Within r2SCAN, the V_Al^{×} defect (next to 6 Al and 6 Ti) in Ti4WAl2C3 (No. 160) (40-atom cell) is found to have a N(E) within ~0.4 eV of EF of 0.424 states/eV per atom.
Rh4NiPdZn6 (I4/mmm) was studied in PBEsol, where its N(E) within ~0.4 eV of EF equals 0.595 states/eV per atom and its energy of mixing ΔE_mix (reference states: Rh2PdZn3 and Rh2NiZn3, both in space group P4/mmm) equals 10.20 meV atom⁻¹.
The V_F^{×} defect (next to 1 Ni and 1 Y) in Y2NiF8 (No. 12) (33-atom cell) was studied in HISS, where its calculated largest spacing between adjacent energy levels near the Fermi level equals 3.186 eV, its calculated energy of the lowest unoccupied state relative to the highest occupied state equals 3.186 eV, its net spin magnetization integrated over the cell equals 5 Bohr magnetons and its largest atomic spin magnetic moment equals 1.806 Bohr magnetons.
Within HSE06, a (001)-oriented PdAu4Ag4 surface (No. 139) (6.0 Å film) (remark: doubtful) is found to have a work function of 4.54 eV.